Computed values

With PBEsol, we obtain for a sheet of ZnPS3 a conduction band minimum below the vacuum level of 3.44 eV. Calculations on a (100)-oriented surface of KNaMoO2F4 (space group P4/nmm, no. 129) (9.0 Å film) with HSE06 yield a conduction band minimum below the vacuum level of 4.74 eV. With HSE06, we obtain for a (11-20)-oriented surface of NaSe (space group P63/mmc, no. 194) (11.6 Å film) a conduction band minimum below the vacuum level of 3.27 eV. Calculations on a (100)-oriented surface of Cs2AuBr7 (space group I4/mmm, no. 139) (4.0 Å film) with r2SCAN yield a conduction band minimum below the vacuum level of 5.15 eV. Calculations on a sheet of BiTe2 (space group C2/m, no. 12) (1 layer) with HSE06+D3(BJ) yield a conduction band minimum below the vacuum level of 4.06 eV. Calculations on a (010) film of ordered AlP0.6As0.4 (about 8 Å thick ({110} on the underlying cubic axes), with Sb for the outermost As) with PBEsol yield a conduction band minimum below the vacuum level of 4.40 eV. With N12-SX, we obtain for a sheet of HfSn4S9Se a conduction band minimum below the vacuum level of 5.28 eV. Calculations on a (001)-oriented surface of Mg3SSe2 (space group Immm, no. 71) (11.4 Å film) with HISS yield a conduction band minimum below the vacuum level of 3.29 eV. With BEEF-vdW, we obtain for a (11-20)-oriented surface of Mg2Cd2Se3Te (space group R3m, no. 160) (10.8 Å film) a conduction band minimum below the vacuum level of 4.14 eV. With r²SCAN+rVV10, we obtain for a sheet of HfSn2PtSe8 (space group Cm) (2 layers) a conduction band minimum below the vacuum level of 5.05 eV. With PBEsol, we obtain for the (010) surface of RbLiCdS2 (space group C2/m) (4.2 Å film) a conduction band minimum below the vacuum level of 2.43 eV. Calculations on a (010)-oriented surface of K5H3F2 (space group C2/m, no. 12) (5.8 Å film) with PBEsol yield a conduction band minimum below the vacuum level of 0.85 eV. With HISS, we obtain for a (001)-oriented surface of NaInSi2O6 (space group C2/c, no. 15) (5.1 Å film) a conduction band minimum below the vacuum level of 3.77 eV. Calculations on a (010)-oriented surface of In2AlAs3 (space group Imm2, no. 44) (12.6 Å film) with PBEsol yield a conduction band minimum below the vacuum level of 4.07 eV. Calculations on a (010)-oriented surface of CsHgFCl2 (space group P21/m, no. 11) (6.7 Å film) with r2SCAN (remark: doubtful: the cells may differ in a second way, such as a distortion that only some of them made, so their differences needn't come from the stated change) yield a conduction band minimum below the vacuum level of 3.17 eV. With PBEsol, we obtain for the (001) surface of MgMnF4 (space group C2/c) (7.3 Å film) a conduction band minimum below the vacuum level of 3.28 eV. With HSE06, we obtain for a (11-20)-oriented surface of ordered YAs0.5Sb0.5 (space group P63/mmc, no. 194) (6.2 Å film) a conduction band minimum below the vacuum level of 3.72 eV. With HISS, we obtain for a (010)-oriented surface of ordered LaP0.2As0.8 (space group Immm, no. 71) (12.2 Å film) (remark: doubtful: this k-mesh is coarse for a metal) a conduction band minimum below the vacuum level of 3.75 eV. Calculations on a sheet of InAlS3 with PBEsol yield a conduction band minimum below the vacuum level of 4.63 eV. With HISS, we obtain for a (110)-oriented surface of ZrMoO4 (space group I41/amd, no. 141) (3.5 Å film) a conduction band minimum below the vacuum level of 2.19 eV. With PBEsol, we obtain for a (11-20)-oriented surface of Cs2NaFeH6 (space group P-3m1, no. 164) (12.3 Å film) a conduction band minimum below the vacuum level of 2.20 eV. With HSE06, we obtain for the (100) surface of Cs2NiCl5 (space group I4mm) (10.8 Å film) a conduction band minimum below the vacuum level of 5.65 eV. Calculations on a (100)-oriented surface of CsNa2TaS4 (space group I-42m, no. 121) (3.6 Å film) with HSE06 yield a conduction band minimum below the vacuum level of 2.92 eV. With MS1, we obtain for a (010)-oriented surface of Sc2Te3 (space group C2/m, no. 12) (18.2 Å film) a conduction band minimum below the vacuum level of 4.33 eV.